First-principles data

## Al2 Mn1 V1 (F-43m, #216)
r²SCAN results
theoretical band gap: 0.37 eV

## O4 Sn1 Sr2 (Cmce, #64), Bi_{Sn}, 1/4 substitution
AM05 results
remark: doubtful: it includes the strain energy of another functional's geometry
substitutional energy: 2.98 eV

## Ti8C3P2N3 (P-3m1)
SOGGA results
incompressibility: 243 GPa

## Ag2 Ga1 La3 Ni1 Sn2 (Amm2, #38)
SevenNet-l3i5 (machine-learned potential) results
G_VRH: 15.54 GPa
E_Hill: 42.49 GPa
highest zone-center phonon frequency of the computed cell: 130.5 1/cm
mixing enthalpy with respect to P-62m La₃Ag₂NiSn₃ and P-62m La₃Ag₂NiGa₃: 6.704 meV atom⁻¹
Poisson's ratio (Hill): 0.367
longitudinal wave velocity of the polycrystalline aggregate: 3.155 km s⁻¹

## Sb4 Te7 Y1 (P-3m1, #164)
rVV10 results
average DOS within approximately ±0.4 eV of the Fermi level: 0.429 states/eV per atom

## rock-salt SnAs (Fm-3m), (110) surface, 12.1 Å film
r²SCAN+rVV10 results
remark: doubtful
average DOS within approximately ±0.2 eV of the Fermi level: 0.387 states/eV per atom

## Mo6 Nb5 Ta1 (Immm, #71), (001) surface plane, 13.5 Å slab
HSE results
vacuum work function: 4.59 eV

## Na2ZnGeO4 (Pc), N substituting for O (site 1 of 4), 1 in 16
GGA-PBEsol results
net spin magnetization integrated over the cell: 1 μB
largest single-site spin moment (m_max): 0.600 μB

## B1 Fe2 Mn1 (I-4, #82), (100) surface plane, 8.3 Å slab
r²SCAN results
vacuum work function: 4.19 eV

## Au4 Ni1 Y5 (P4/mmm, #123), (110) surface plane, 7.5 Å slab
HSE results
vacuum work function: 3.25 eV

## La1 Nb1 O4 (P2/c, #13), (010) surface plane, 17.0 Å slab
GGA-PBEsol results
conduction band minimum below the vacuum level: 3.53 eV

## Mo8 V3 (C2/m, #12), (100) surface plane, 9.4 Å slab
r²SCAN+SOC results
average DOS within approximately ±0.2 eV of the Fermi level: 0.766 states/eV per atom

## In1 O2 Sc3 (Pmmn, #59), Cd_{In}, 1/4 substitution
GGA-PBEsol results
substitutional energy: 0.39 eV

## Ag1 As2 Au1 Ca2 (P-6m2, #187), (11-20) surface plane, 4.4 Å slab
HSE results
remark: doubtful: it includes the strain energy of another functional's geometry
γ_surf: 0.79 J/m^2

## Mg2AgAlS4 (I-42m), (100) surface, 11.3 Å film
PBEsol+D3(BJ) results
ionization potential: 6.03 eV

## La6GeAs3S2 (P-1), neutral As vacancy (site 1 of 2), 36-atom cell
GGA-PBEsol results
average DOS within approximately ±0.4 eV of the Fermi level: 0.412 states/eV per atom

## Mo1 Pd1 Ta2 (P4/mmm, #123), (110) surface plane, 9.1 Å slab
r²SCAN results
average nearest-neighbor distance ⟨d_NN⟩: 2.655 Å
slab thickness between the outermost nuclei: 6.745 Å
smallest interatomic separation: 2.623 Å

## Cd2 Mg1 O4 Zn1 (P2/m, #10), neutral V_{O} (next to 3 Cd, 1 Mg and 2 Zn), 32-atom supercell
DD-RSH-CAM results
theoretical maximum gap around the Fermi energy: 2.517 eV
theoretical HOMO-LUMO energy gap ΔE_HL: 2.517 eV

## Al5 Co4 Pd1 (P4/mmm, #123), (101) surface plane, 5.5 Å slab
r²SCAN+rVV10 results
average DOS within approximately ±0.2 eV of the Fermi level: 0.376 states/eV per atom
spin polarisation in the vicinity of the Fermi level: 2.35 %
largest single-site spin moment (m_max): 1.790 μB

## Rh2O3(II)-type Al₂O₃, In_{Al}, 1/16 substitution
SG4 results
remark: doubtful: the cell isn't fully relaxed
substitutional energy: 4.33 eV

## Al1 Ba2 In4 Mg3 (C222, #21), Sn_{Mg} (4-fold site), 1/9 substitution
HSE results
remark: doubtful: it includes the strain energy of another functional's geometry
substitutional energy: -0.20 eV

## CdHg4STe4 (Imm2)
PET-OMat-S (machine-learned potential) results
formation enthalpy: -0.22 eV/atom

## ScGaN2 (R-3m), (10-10) surface, 4.5 Å film
HSE results
conduction band minimum below the vacuum level: 2.56 eV

## In1 Mg1 Sc2 (P4/mmm, #123), Zn_{In}, 1/8 substitution
r²SCAN+SOC results
remark: doubtful: the average over energy may be far from the value at the Fermi level itself, and can even change the other way
average DOS within approximately ±0.4 eV of the Fermi level: 0.794 states/eV per atom